Within r2SCAN+D4, C2As2F12N2Te4 (space group P2_1/c, #14) (under 4 GPa) is found to have a computed smallest valence-to-conduction band gap at the same k-point of 1.518 eV.